First-principles data

compound  symmetry  system  functional  remark  result
molybdite (MoO$_{3}$)  -  Cu at an interstitial site  HSE06  further charges may be stable  ZPL position for hole capture by a center of charge +1 2.23 eV; Franck-Condon shift d$_{FC}$ for capture of a hole by a center of charge +1 1.08 eV; average phonon energy for hole capture in charge state +1 67 meV; classical barrier height E$_{b}$ for nonradiative h⁺ capture at q = +1 0.30 eV; E$_{em}$ (radiative h⁺ capture, initial charge +1) 1.15 eV; emission FWHM at 300 K for hole capture in charge state +1 0.68 eV
orthorhombic perovskite YGaO$_{3}$  -  Mg at the Y position  r²SCAN with HSE06 band edges  -  ZPL of the conduction-band-to-defect transition (initial charge state 0) 4.76 eV; relaxation energy for electron capture in charge state 0 1.36 eV; ⟨ħω⟩ (e⁻ capture, initial q = 0) 51 meV; S (Huang–Rhys, lower bound) for e⁻ capture at q = 0 26.4; classical electron capture barrier ΔE$_{b}$ (initial charge 0) 2.13 eV; peak photon energy emitted if electron capture by the 0 charge state is radiative 3.40 eV
ordered GeSe$_{0.75}$S$_{0.25}$  P$\bar{1}$, no. 2  Ti at the Ge position, Wyck. 2i, x/a = 0.24, y/b = 0.62, z/c = 0.62  HSE06  further charges may be stable  ZPL of the conduction-band-to-defect transition (initial charge state +1) 0.85 eV; relaxation energy for electron capture in charge state +1 0.20 eV; ⟨ħω⟩ (e⁻ capture, initial q = +1) 24 meV; S (Huang–Rhys, lower bound) for e⁻ capture at q = +1 8.3; classical electron capture barrier ΔE$_{b}$ (initial charge +1) 0.50 eV; peak photon energy emitted if electron capture by the +1 charge state is radiative 0.64 eV
GaO  P4$_{1}$2$_{1}$2, no. 92  F at the O position  r²SCAN with HSE06 band edges  further charges may be stable  ZPL position for hole capture by a center of charge -1 2.59 eV; Franck-Condon shift d$_{FC}$ for capture of a hole by a center of charge -1 0.95 eV; average phonon energy for hole capture in charge state -1 39 meV; S (Huang–Rhys, lower bound) for h⁺ capture at q = -1 24.5; classical barrier height E$_{b}$ for nonradiative h⁺ capture at q = -1 0.70 eV; E$_{em}$ (radiative h⁺ capture, initial charge -1) 1.63 eV